Simulation summary

2×2 adatom structure of clean Ge(111), reaction Ge2H6(g) → Ge2H5* + H* (dissociative adsorption; Ge2H5 goes to the Ge adatom and H to the Ge rest atom) at an adatom and the nearest rest atom (bare Ge and bare Ge), lateral cell area of 1.66 nm²
functional: rev-vdW-DF2//r2SCAN+rVV10
remark: r2SCAN+rVV10 missed its lab check on barriers; a lower path may exist
barrier height referenced to the adsorbed state: 0.93 eV
transition-state energy relative to the separated reactants: 0.58 eV
E$_{a}$,rev: 1.43 eV
effective energy barrier (largest climb from any state to any later state on the path): 0.93 eV

NH$_{2}$/H-terminated GaN(10-10) (one NH$_{2}$ per surface Ga, one H per surface N), reaction N-H* + WF6 → N-WF5* + HF (first ligand exchange), lateral cell size 0.99 nm²
functional: r2SCAN+rVV10
remark: this method missed its lab check on barriers; other bonds change too
E$_{act}$ (adsorbed reactants → TS): 0.97 eV
transition-state energy relative to the separated reactants: -0.64 eV
activation barrier for the reverse reaction, starting from the adsorbed products: 1.10 eV

OH-terminated α-cristobalite SiO$_{2}$(101), 4.9 single SiOH/nm², reaction O-MoCl4* + H2O2 → O-MoCl3(OOH)* + HCl (co-reactant's ligand exchange; following O-H* + MoCl5 → O-MoCl4* + HCl; the grafted Mo is bonded to one O of the surface), lateral cell area of 1.63 nm²
functional: HSE06-D3(BJ)//r2SCAN+rVV10 with a CCSD(T) cluster correction
remark: r2SCAN+rVV10 missed its lab check on barriers; a lower path may exist; the saddle may be that of another motion
barrier height referenced to the adsorbed state: 0.98 eV
transition-state energy relative to the separated reactants: -0.04 eV

otherwise H-terminated Ge(001)-(2×1), reaction Ge2H6(g) → GeH3* + GeH3* (dissociative adsorption; GeH3 goes to the Ge atom and GeH3 to the Sn atom) at neighbouring atoms of two dimers in one row (bare Ge and bare Sn), lateral cell area of 2.56 nm²
functional: HSE06-D3(BJ)//r2SCAN+rVV10 with a ωB97M-V cluster correction
remark: r2SCAN+rVV10 missed its lab check on barriers; a lower path may exist
barrier height referenced to the adsorbed state: 1.16 eV
transition-state energy relative to the separated reactants: 0.51 eV
E$_{a}$,rev: 2.79 eV
effective energy barrier (largest climb from any state to any later state on the path): 1.16 eV